ωB97X-D3(BJ) predicts that gaseous Co(NH2)(cod)⁻ (doublet, anion of: amido(1,5-cyclooctadiene)cobalt) has a r(Co-N) of 1.912 Å, a shortest centre–ligand Co–C bond distance of 2.007 Å, a max. central atom-ligand distance d(Co-C) of 2.066 Å and a N-Co-cod angle of 157 degrees.
ωB97X-D3(BJ) gives the gas-phase protolysis Co(CH2CHCH2)(CO)3 + (CH3)3CNH2 → Co((CH3)3CNH)(CO)3 + CH3CHCH2 (remark: a ground state's spin is unsure) a new Co–N bond length in the first product of 1.85 Å, a Co–N Mayer bond order in the first product (new bond) of 0.88 and a q_Hirshfeld(Co) in product 1 of 0.06 e.